## Sr2Ir2CuSi3 [Amm2]
HSE06 results
density of states within about 0.4 eV of the Fermi level: 0.311 states/eV per atom

## LiFeTi2O6 [R3], Zn(Li), substitution level 1/4
r2SCAN+rVV10 results
remark: not the ground state
net spin moment of the cell: 19 μB
largest spin moment on one atom: 3.995 μB

## Heusler Co2MnGa [Fm-3m], Ni substituting for Mn, 1 in 8
r2SCAN results
density of states within about 0.4 eV of the Fermi level: 0.720 states/eV per atom
spin polarisation near the Fermi level: 5.85 %
net spin moment of the cell: 33.54 μB
largest spin moment on one atom: 2.869 μB

## CoPt6Ni5 [Cmmm], (010) surface, 17.1 Å film
r2SCAN results
surface energy: 2.28 J/m²

## La2AuAl7 [P4mm], neutral Au vacancy, 40-atom cell
optB88-vdW results
density of states within about 0.4 eV of the Fermi level: 0.388 states/eV per atom

## CoVO4 [C2/m], (001)-oriented surface, 17.8-Å-thick slab
PBEsol+U results
electron affinity: 5.26 eV

## Rh4PdAl5 [P4/mmm], (110)-oriented surface, 8.3-Å-thick slab
SG4 results
work function: 4.77 eV

## Y2ZnSn [P2_1/m], (100)-oriented surface, 11.2-Å-thick slab
HSE06 results
remark: doubtful: it includes the strain energy of another functional's geometry
surface energy: 1.23 J/m²